Calculated properties

r2SCAN run on dilute alloy of Ga in Cu finished: SFE change per unit solute content = -4.34 mJ/m² per at.%, γ_SFE (pure host metal) = 51.1 mJ/m², solute relaxation volume = 2.93 Å3
r2SCAN+rVV10 with HSE06 band edges run on face-centered cubic Rh(100) deposited on tetragonal AgGaS2(101) (remark: this method failed a lab check: a barrier's change between two metals on one substrate) finished: n-SBH = 0.955 eV, p-SBH = 1.32 eV
HSE06+SOC run on junction between GaAs and InAlP (In fraction 0.375), (110) orientation, at the in-plane lattice constant of GaAs finished: electron barrier from GaAs into In0.375Al0.625P = 0.0917 eV, hole barrier from GaAs into In0.375Al0.625P = 0.796 eV, calculated band gap Eg of GaAs = 1.30 eV, calculated band gap Eg of In0.375Al0.625P = 2.19 eV
r2SCAN+rVV10 run on stack of two Sb monolayers (remark: this method failed a lab check: normal stiffness) finished: perpendicular interlayer spring constant per unit area (k⊥) = 74.5 GPa/nm
r2SCAN+rVV10 run on I-4 ZnAl2Se4(100) on P41212 SiO2(001) finished: shortest interfacial contact distance = 1.74 angstrom
r2SCAN+rVV10 run on CrB-type TaB(010) on top of tetragonal InGaP2(112) [zincblende (110)] finished: shortest interfacial contact distance = 2.34 angstrom, interface dipole potential step ΔV = -0.147 eV
r2SCAN+rVV10 with HSE06 band edges run on rhombohedral MoS2(0001) on top of orthorhombic CsO(010) finished: hole barrier from MoS2 into CsO = -0.170 eV, electron barrier from CsO into MoS2 = -1.99 eV
r2SCAN+rVV10 with HSE06 band edges run on face-centered cubic Pt(111) deposited on tetragonal Ca3BN3(110) (remark: this method failed a lab check: a barrier's change between two metals on one substrate) finished: n-SBH = 1.06 eV, p-SBH = 0.233 eV
r2SCAN+rVV10 run on fcc Cu(100) on top of rhombohedral LaCuO2(01-12), lattice match 2 (remark: this method failed a lab check: work of separation) finished: ideal work of separation = 1.12 J m⁻²
r2SCAN+rVV10 run on B1 MgO(100) on top of orthorhombic BaZnF4(010) finished: ideal work of separation = 0.400 J m⁻², shortest interfacial contact distance = 2.13 angstrom, interface dipole potential step ΔV = 0.441 eV
r2SCAN run on Ni3FeSe4 in P-3m1, no. 164 finished: formation energy per atom = -0.32 eV/atom
r2SCAN+rVV10 run on face-centered cubic Pt(100) on top of monoclinic SrNb2O6(101) (remark: this method failed a lab check: work of separation) finished: ideal work of separation = 1.24 J m⁻²